TS3 for Si-N bond rupture by H2O with H3PO4 assistance in Si(NH2)3-NHBH2, a cluster representing SiBN, in water, 3 further explicit waters, etchant at 1 mol/L, associative path; at this point: H transfer; B3LYP-D4/C-PCM; Si–N_LG distance (LG: leaving group) 1.752 Å; imag. freq. (abs. value) 878 1/cm
second TS of Si-N bond breaking in the Si₃N₄ model cluster Si(NH2)2(OH)-NHSiH3 by F⁻ in aqueous solution, no further explicit waters, etchant at 1 mol/L, associative path; at this point: Si-N breaks and H transfer; B3LYP-D4/C-PCM; Si–N_LG distance (LG: leaving group) 2.633 Å; imag. freq. (abs. value) 184 1/cm
the first intermediate in the aqueous cleavage of the Si-N bond of Si(OSiH3)(NH2)2-NHSiH3 (a cluster model of silicon oxynitride) by H3PO4 with H3O⁺, 3 further explicit waters, etchant at 1 mol/L, its parts already together, associative path; at this point: adduct; B3LYP-D4/C-PCM; Si–N_LG distance (LG: leaving group) 1.730 Å
intermediate in the aqueous cleavage of the Si-N bond of Si(OSi(OH)3)(OH)2-NHSiH3 (a cluster model of nitride with silica on it) by HF with HCl, 3 further explicit waters, etchant at 1 mol/L, its parts already together, associative path; at this point: adduct; B3LYP-D4/C-PCM; Si–N_LG distance (LG: leaving group) 1.967 Å; internuclear separation R(Si–F) of the new bond 1.726 Å; ∠(new bond, bond to LG) 177 deg
fourth transition state in the aqueous cleavage of the Si-N bond of Si(NH2)F2-N(SiH3)2 (a cluster model of silicon nitride) by HO2⁻ (keeping its O-O bond), 3 further explicit waters, etchant at 1 mol/L, associative path; at this point: 2 H transfers; B3LYP-D4/C-PCM; Si–N_LG distance (LG: leaving group) 1.812 Å; imag. freq. (abs. value) 827 1/cm
the third transition state in the aqueous cleavage of the Si-N bond of SiF3-NHSi(OH)3 (a cluster model of silicon nitride) by H3PO4, 3 further explicit waters, etchant at 1 mol/L, associative path; at this point: Si-O forms; B3LYP-D4/C-PCM; Si–N_LG distance (LG: leaving group) 1.924 Å; imag. freq. (abs. value) 79 1/cm; bond-forming Si–O distance 3.038 Å; bond angle between the attacking and departing groups 68 deg
ligand swap between SiHCl3 and Si(CH3)3(N(CH3)2) in the gas phase, forming SiHCl2N(CH3)2 + SiCl(CH3)3; ωB97X-D3(BJ); distance between the newly bonded Si and N atoms in the first product 1.69 Å; Si-N Mayer BO (bond formed, product 1) 1.24; Hirshfeld partial charge on the Si atom of the first product 0.37 e; new Si–Cl bond length in the second product 2.08 Å; Mayer bond order of the new Si-Cl bond in the second product 1.09; Hirshfeld charge of the silicon atom in the second product 0.39 e
second TS in the cleavage of the Si-N bond of Si(NH2)(OH)2-N(SiH3)2 by H3PO4 with H3O⁺ in water (cluster model of Si₃N₄), 3 further explicit waters, etchant at 1 mol/L, its parts already together, associative path; at this point: 2 H transfers; B3LYP-D4/C-PCM; Si–N_LG distance (LG: leaving group) 1.862 Å; imag. freq. (abs. value) 381 1/cm